DFT results

compound; space group; case; theory; remark; only stable charge [e]
C; Fd-3m; interstitial O; HSE06; "a further charge may be stable; a lower state may be missing; this method missed its lab check"; 0.00
2H-moly disulfide; -; W dopant on a Mo site (WMo); r2SCAN+rVV10 with HSE06 band edges; a further charge may be stable; 0.00
2H-MoTe2; P63/mmc; Se on Te's site; HSE06; -; 0.00
wurtzite cadmium(II) selenide; P6₃mc; S dopant on a Se site (SSe); r2SCAN+rVV10 with HSE06 band edges; -; 0.00
ceria (CeO2); Fm-3m; interstitial Li; r2SCAN with HSE06 band edges; "a lower state may be missing; a further charge may be stable"; 1
B-diniobium pentoxide; C2/c; Ta dopant on a Nb site (TaNb); r2SCAN with HSE06 band edges; a further charge may be stable; 0.00
indium monoantimonide-I; -; As dopant on a Sb site (AsSb); DD-RSH-CAM; this method missed its lab check; 0.00
alpha-germanium(II) telluride; R3m; Pd in an interstitial position (Pdᵢ); DD-RSH-CAM; "a lower state may be missing; a further charge may be stable; this method missed its lab check"; 0.00
cassiterite (tin(IV) oxide); -; Zr dopant on a Sn site (ZrSn); r2SCAN with HSE06 band edges; -; 0.00
ScAl₇N₈; Cm; Ga dopant on a Sc site (GaSc), alloy with ordered site occupancies; r2SCAN with HSE06 band edges; -; 0.00
t-tellurium; -; O in an interstitial position (Oᵢ); HSE06; "a further charge may be stable; a lower state may be missing; this method missed its lab check"; 0.00
α-germanium; -; Pt in an interstitial position (Ptᵢ); r2SCAN with HSE06 band edges; "a lower state may be missing; a further charge may be stable; this method missed its lab check"; 0.00
zinc-blende GaAs; F-43m; N on As's site; HSE06; -; 0.00
rutile germanium(IV) oxide; P4₂/mnm; Zr dopant on a Ge site (ZrGe); HSE06; -; 0.00
FeSi-type ruthenium monosilicide; P2₁3; C dopant on a Si site (CSi); HSE06; this method missed its lab check; 0.00
GeSi₃; P4̄m2; Sn dopant on a Ge site (SnGe), alloy with ordered site occupancies; r2SCAN with HSE06 band edges; this method missed its lab check; 0.00